Computed values

| Crystal | Space group | System | Theory | Remark | Result |
|---|---|---|---|---|---|
| Y_Mo–H_ad defect pair in a free-standing trigonal-prismatic (2H) MoS2 monolayer | - | - | r2SCAN+rVV10+SOC | an unsure charge correction; such values missed their lab check | ε(−1/−2) − Ev 1.82 eV; Ec − ε(−1/−2) -0.09 eV; vacuum-aligned ε(-1/-2) -4.30 eV |
| cubic GaAs | - | Au_Ga center, charge +1, spin 3/2, about C3v symmetry, nucleus: Ga with 4 As at 2.45 to 2.47 Å, 4.04 Å from the atom with the most spin, mean of 3 alike | r2SCAN on HSE06 geometries | the ground state is unsure; the isotropic part lacks core polarization; in a test radical the isotropic part was over 25% off the all-electron value | ⁶⁹Ga isotropic hyperfine coupling -4.58 MHz; b(⁶⁹Ga) (axial hf term, A∥ = a + 2b) 1.78 MHz |
| monoclinic HfO2 | P21/c | Nb on Hf's site next to interstitial H, in its lowest form at each charge | DFT (r2SCAN) | not checked against measurements | ε(0/−1) − Ev 3.59 eV; shift per unit pressure of the (0/-1) defect level measured from the valence band edge, ET − EV 24 meV/GPa; d(EC − ET)/dp, 0/-1 level -18 meV/GPa |
| amorphous indium-zinc oxide (2:1 In:Zn) | - | O atom (bonded to 2 In and 2 Zn; 2.88 Å from the defect) at an O vacancy (charge 0; the missing O was bonded to 3 In; nearest metals In at 1.9 Å, In at 2.0 Å, In at 2.5 Å, Zn at 3.0 Å and Zn at 3.1 Å) | DFT (r2SCAN) | such values missed their lab check; a learned potential made the glass | oxygen-17 quadrupolar coupling C_Q 2.95 MHz; asymmetry parameter η of the electric field gradient tensor 0.70 |
| wurtzite GaN with Li on 8.33% of the cation sites and Ti on 16.7% of the cation sites | - | stress-free, one quasi-random Ga36Ti8Li4N48 cell | r2SCAN+rVV10 | - | cell volume normalized per cation site 22.91 Å3; ratio of lattice constants c/a 1.606; mean dimensionless internal parameter, u 0.3795 |
| reaction GeH4(g) + Si2Cl6(g) → GeH3SiCl3(g) + SiHCl3(g) | - | - | ωB97X-D3(BJ) | - | Δ‡S at 298 K and 1 bar (singlet PES, referenced to separated reactants) -149.7 J/(mol K); change in zero-point energy on going from the free reactants to the singlet transition state 6.7 kJ mol⁻¹ |
| complexation equilibrium [Pb(C3H2O4)(H2O)3](aq) + C3H2O4²⁻(aq) ⇌ [Pb(C3H2O4)2(H2O)]²⁻(aq) + 2 H2O | - | ligand, in any protonation state: malonate | ωB97M-V/SMD//B3LYP-D4 with no outer waters | this method missed its lab check; the method's mean absolute error on like measurements is 9.3 log units | log10 of the complex formation constant at 25 °C 7.7; standard Gibbs free energy of reaction at 25 °C -44.2 kJ mol⁻¹ |
| antipolar Pbca-HfO2 with 6.25% of the host cations replaced by strontium and 3.12% of the oxygen sites left vacant to compensate | - | epitaxial constraint: polar phase (001), biaxial strain -2%, orientation of lowest energy for this phase, 1 SQS, Hf30Sr2O62 | DFT (PBEsol) | not checked against measurements | total energy relative to the ferroelectric orthorhombic (Pca2_1) film -55.2 meV per formula unit |
| monoclinic ZrO2 | - | Ti_Zr–C_O pair, charge +1, spin 1/2, on the O site with 3 Zr at a mean 2.09 Å, about C1 symmetry, nucleus: Zr with 7 O at 2.03 to 2.38 Å, 3.16 Å from the atom with the most spin | PBEsol on HSE06 geometries | hardly checked against measurements for such a metal; this charge is never the stable one; the isotropic part lacks core polarization | ⁹¹Zr dipolar hyperfine term T (A∥ = a_iso + 2T) -2.82 MHz |
| interfacial Ag in the Mo(110)/N-TiN(111) coincidence interface (N-terminated TiN) | - | area per solute 0.98 nm², supercell with 14:13 surface cells, rotation angle 0.8°, in-plane strains in TiN of 0.2% and -2.7% | DFT (PBEsol) | the same calculation in r2SCAN missed its lab check; an idealized interface, with no sites tried inside the TiN; the fracture surfaces are metastable | solute-induced change in the work of separation per solute atom in the Rice-Wang model, solute on the TiN side after fracture (negative = embrittling) -1.09 eV |
| amorphous Al2O3 between TiN(001) electrodes with 5.2 more O per nm² | - | Ti atom (bonded to 5 N at 2.05 to 2.16 Å; 2.2 Å from the defect's centre; 4.3 Å into the electrode from the electrode's other outer plane) at an N vacancy (4.3 Å into the electrode from the electrode's outer plane) in a stack | PBEsol ΔSCF on r2SCAN geometries | atoms' shifts narrowly missed their lab check; one small model of the interface; the stack has a lower, rebuilt form | ΔBE (Ti 2p, same atom, with defect minus without) -0.31 eV; Ti 2p initial-state shift referenced to the same atom without the defect -0.33 eV; Ti 2p ΔBE, final-state part (with defect minus without, same atom) 0.02 eV |
| reaction Ir(MeCp)(chd)* → Ir(cyclo[C(CH2)CHCHCHCH])(chd)* + H* on Ir(211) precovered with 7.7 NH per nm² | - | 1.82 nm² cell, chd: 1,3-cyclohexadiene | harmonic transition-state theory on rev-vdW-DF2 | this method missed its lab check on clean surfaces' barriers; an adsorbate's ring lies on the surface, and has nearly left its metal; may be too fast, as any rise to the separated fragments isn't counted | lg(k_fwd/s⁻¹) at 200 °C 3.5; lg(k_fwd/s⁻¹) at 300 °C 5.1; lg(k_fwd/s⁻¹) at 400 °C 6.2 |